Calculated properties

## In2NP (space group P3m1), +1.5% biaxial strain in the (0001) plane, other dimensions held
DFT-LDA results
strain energy: 5.418 meV/atom
mean in-plane stress σ∥ (positive = tensile): 2.821 GPa